Formula  System  Method  Remark  Result
AlCl3 adsorbed on bare bixbyite In2O3(111)  coverage 0.56 per nm², intact  r2SCAN+rVV10  not checked against measurements  adsorption energy (against half a free Al2Cl6 molecule) -2.64 eV
an isolated pair of neutral S and Ar atoms  lowest electronic state found, relative to the separate atoms  scalar-relativistic PBE0  not checked against measurements  interaction energy (0.15 Å apart) 10223.1 eV; interaction energy (0.2 Å apart) 5873.1 eV; interaction energy (0.25 Å apart) 3715.3 eV; interaction energy (0.3 Å apart) 2556.7 eV; interaction energy (0.35 Å apart) 1817.6 eV; interaction energy (0.4 Å apart) 1288.5 eV